r2SCAN+rVV10 gives the reaction Si-CH3 + HCl → Si-Cl + CH4 of one molecule with one Si-CH3 bond in a-SiC:H (42 at.% H, Si$_{40}$C$_{44}$H$_{60}$) (at one 1.89 Å bond picked as typical, with the attacked Si bonded to 3 C and 1 Si, and the leaving C to 3 H and 1 Si at angles of 107°, 107° and 119° to the bond, in the product) (remark: the glass is a bond-switching model) a distance from the attacked Si to the molecule's Cl of 2.11 Å.